LDA predicts that a two-dimensional crystal of 1T-CrTe2 (3 ML) has a net moment of 0.79 μB per atom.